Calculated properties

Calculations on the gas-phase dissociative ionization e⁻ + LaCl2(OEt) → LaCl2 + OEt⁺ (rearranged) + 2 e⁻ with PBE0-D3(BJ)//ωB97X-D3(BJ) (remark: not checked against measurements) yield an E$_{th}$ (thermochemical, 0 K) of 11.16 eV. Calculations on an isolated Zr adatom at the A step of stepped Pt(111) (square microfacet) with transition-state theory on PBEsol (remark: the same calculation in r2SCAN+rVV10 missed its lab check on barriers; the adatom is metastable, as it's lower once it enters or rearranges the surface) yield a hopping rate per path for step descent at 25 °C of 7.6e-05 s⁻¹, a hopping rate per path for step descent at 100 °C of 0.16 s⁻¹, a hopping rate per path for step descent at 250 °C of 950 s⁻¹ and a hopping rate per path for step descent at 400 °C of 120000 s⁻¹. With r2SCAN+rVV10, we obtain for the reaction O-H* + MgCp2 → O-Mg(C5H5)* + CpH (first ligand exchange) on m-HfO$_{2}$(001) surface hydroxylated with 7.6 bridge-bonded OH per nm² (1.06 nm² cell) a zero-point energy correction to the activation energy from the adsorbed state of -0.12 eV, a zero-point vibrational energy (ZPVE) correction to the TS energy, relative to the separated reactants of -0.12 eV, a zero-point energy correction to the adsorption energy before reaction of 0.00 eV and a change in the reaction energy on including ZPE, for separated reactants going to separated products of -0.03 eV. With transition-state theory with Eckart tunneling on PW6B95-D3(BJ)//ωB97X-D3(BJ), we obtain for the gas-phase ligand swap Ti(N(CH$_{3}$)$_{2}$)4 + SiH$_{2}$I$_{2}$ → Ti(N(CH$_{3}$)$_{2}$)3I + SiH$_{2}$IN(CH$_{3}$)$_{2}$ (remark: not checked against measurements; part of the path wasn't followed, so the barrier may be higher; overstated, as the saddle lies below the reactants) a log10 of the high-pressure-limit rate constant (cm³ molecule⁻¹ s⁻¹) at 100 °C of -15.0, a log10 of the high-pressure-limit rate constant (cm³ molecule⁻¹ s⁻¹) at 200 °C of -15.5, a log10 of the high-pressure-limit rate constant (cm³ molecule⁻¹ s⁻¹) at 300 °C of -15.7 and a log10 of the high-pressure-limit rate constant (cm³ molecule⁻¹ s⁻¹) at 400 °C of -15.9. With HISS, we obtain for O-deficient site (V_O) with added N close to the a-ZrO$_{2}$/a-Al$_{2}$O$_{3}$ interface (0.1 Å into the amorphous Al2O3 from interface 1) (remark: one site in one model; includes a wider rearrangement of the stack; not checked against measurements) a nitrogen binding energy (positive when bound, relative to the free atom) for a charge-conserving reaction at q = -1 of 8.65 eV and an energy gain on capture of a free N atom (positive if bound), Fermi level at the a-ZrO$_{2}$ conduction band minimum of 8.62 eV. With PBEsol on r2SCAN geometries, we obtain for Re on Ta's site in Ta5N6 in P63/mcm (the lowest of the inequivalent sites) (remark: not checked against measurements) a Re impurity formation energy, referenced to bulk Re and bulk Ta of 2.98 eV. Calculations on Si–O bond breaking by OH⁻ in aqueous solution for Si(CH$_{2}$OH)(OH)$_{2}$–OSiH$_{3}$, a cluster model of a low-k dielectric film or silane monolayer (3 further explicit waters, etchant at 1 mol/L, associative path) with ωB97M-V/SMD//B3LYP-D4 (remark: this method missed its lab check; the change with temperature is unreliable) yield an effective activation Gibbs energy at 80 °C (maximum rise above the lowest preceding minimum, reactants included) of 49.7 kJ mol⁻¹ and a log10 k (Eyring, per bond, k in s⁻¹, 80 °C, 1 M etchant) of 5.5. Calculations on an O atom (bonded to 4 Zn; 2.27 Å from the defect) at an O vacancy (charge +2; the missing O was bonded to 4 Zn; nearest metals Zn at 2.2 Å, Zn at 2.2 Å, Zn at 2.3 Å, Zn at 2.6 Å and In at 2.9 Å) in amorphous ternary oxide containing indium and zinc in a mole ratio of 1 to 5 with r²SCAN (remark: not checked against measurements; a learned potential made the glass; without the cell's charged background, about 0.2 eV higher per unit of positive charge; with the core hole its sign may differ) yield an O 1s XPS binding energy shift (initial-state approximation) referenced to the mean of all O sites in the defect-free film of -0.18 eV and an initial-state contribution to the O 1s binding energy shift, referenced to the same atom with no defect present of -0.01 eV.